perovskite CaHfO<sub>3</sub>
functional: r2SCAN
bulk modulus: 170 GPa

Hf<sub>5</sub>NSi<sub>3</sub> (P6<sub>3</sub>/mcm, No. 193)
functional: PBEsol
magnetic moment: 0.00 μB/atom

P4/nmm PbClF(001) on P-3m1 Ba5Nb4O15(0001)
functional: r2SCAN+rVV10
work of separation: 0.289 J/m²
shortest distance across: 3.23 Å
interface dipole: 0.355 eV

ZnO(11-20) with a NiSi<sub>2</sub>(110) overlayer, coincidence cell 3
functional: r2SCAN+rVV10
remark: this method failed a lab check: work of separation
work of separation: 1.42 J/m²

R-3m YOF(0001) on I-42d CdSiAs2(110)
functional: r2SCAN+rVV10
work of separation: 0.455 J/m²
shortest distance across: 1.67 Å
interface dipole: -0.790 eV

O<sub>7</sub>SeTe<sub>2</sub> (Pmn2<sub>1</sub>, No. 31)
functional: r2SCAN
electronic permittivity by r2SCAN: 4.01

interface of In<sub>0.5625</sub>Al<sub>0.1875</sub>Ga<sub>0.25</sub>As with Al<sub>0.1875</sub>Ga<sub>0.8125</sub>As<sub>0.0625</sub>Sb<sub>0.9375</sub>, (001) orientation, at the in-plane lattice constant of InP
functional: HSE06 + spin-orbit coupling
electron barrier from the first layer into the second: 0.744 eV
hole barrier from the first layer into the second: -0.809 eV
calculated first layer's gap: 0.882 eV
calculated second layer's gap: 0.817 eV

ZnGeP<sub>2</sub>(110) with a WSi<sub>2</sub>(101) overlayer
functional: r2SCAN+rVV10
remark: this method failed a lab check: work of separation
work of separation: 1.87 J/m²